Compound	Space group	Functional	Spectral extent of optical hyperbolicity [eV]	Interband ε$_2$ averaged over 800–2500 nm
Ag2Ga3	P-3m1	r2SCAN	0.00	44
Ba2Pd3AuGa4	P-4m2	r2SCAN	0.00	42
Al$_5$Pd$_3$Sr	Cmcm, No. 63	r2SCAN	0.00	40
RhLi$_4$H$_6$	R-3c, No. 167	r2SCAN	0.00	9.6
Ni5AuGa4	P4/mmm	r2SCAN	0.00	21
Zn$_2$Pt$_7$Ca$_3$	R-3m, No. 166	r2SCAN	0.00	44
GaZnAg$_6$Sr$_2$	C2/m, No. 12	r2SCAN	0.00	41
Sn$_2$Sr$_2$N	P2$_1$/m, No. 11	r2SCAN+rVV10	0.39	5.2
RhZnSr$_3$O$_6$	R-3c, No. 167	r2SCAN	0.33	0.62
Sn$_2$Rh$_3$Ca	P6mm, No. 183	r2SCAN	0.00	18
Sr4Cu2Al3	C2/m	r2SCAN	0.00	32
ZrGa2Al6	C2/m	r2SCAN	0.00	69